First-principles data

| crystal | space group | case | method | remark | ¹³⁹La isotropic hyperfine coupling constant [MHz] | anisotropic ¹³⁹La hyperfine coupling constant b (A∥ = a + 2b) [MHz] |
|---|---|---|---|---|---|---|
| hexagonal La2O3 | P-3m1 | Hf on La's site next to a vacancy of O, charge -2, spin 3/2, on the O site with 4 La at a mean 2.39 Å, about C3v symmetry, nucleus: La with 6 O at 2.39 to 2.97 Å, with the most spin, mean of 3 alike | DD-PBE0 on HSE06 geometries | hardly checked against measurements for such a metal; the ground state is unsure; the orbital term is left out, and may be large; the isotropic part lacks core polarization | 60.1 | 5.75 |